Simulation summary

| compound | case | functional | remark | nuclear quadrupole coupling constant C_Q of ¹⁷O [MHz] |
|---|---|---|---|---|
| amorphous-phase In2O3 | O atom (bonded to 3 In; 3.85 Å from the defect) at interstitial H (charge -1; as H on metal; nearest metals In at 1.9 Å, In at 2.0 Å, In at 2.8 Å, In at 2.8 Å and In at 3.1 Å) | HSE06 on r²SCAN geometries | such values missed their lab check; a learned potential made the glass; usually not the lowest form at this charge; includes a lasting rearrangement of the glass | 2.48 |
| amorphous ternary oxide containing indium and zinc in a mole ratio of 1 to 1 | O atom (bonded to 1 In and 3 Zn; 2.98 Å from the defect) at an O vacancy (charge +2; the missing O was bonded to 2 In and 1 Zn; nearest metals In at 2.1 Å, Zn at 2.2 Å, In at 2.3 Å, Zn at 2.9 Å and In at 2.9 Å) | HSE06 on r²SCAN geometries | such values missed their lab check; a learned potential made the glass | -2.21 |